DFT results

clean AlN(10-10), neutral Sb atom on N's site, 1.23 nm² cell by r2SCAN+rVV10 → average bond length between a Sb atom in the sixth atomic layer and its host neighbors 2.52 Å
clean AlAs (110), neutral Sb atom on As's site, 1.36 nm² surface cell by r2SCAN+rVV10 → average distance from the antimony atom in the uppermost atomic layer to the host atoms bonded to it 2.64 Å, average Sb–host bond length for Sb in the second atomic layer 2.61 Å, mean Sb–host bond distance with Sb in the 3rd atomic layer 2.62 Å, mean Sb–host nearest-neighbor distance in the fourth atomic layer 2.60 Å, average bond length between a Sb atom in the sixth atomic layer and its host neighbors 2.60 Å
clean Ge(111)-(2×2) with adatoms, neutral Sb atom on Ge's site, 1.66 nm² surface cell by r2SCAN+rVV10 (remark: its electronic state is in doubt) → average Sb–host bond length for Sb in the second atomic layer 2.67 Å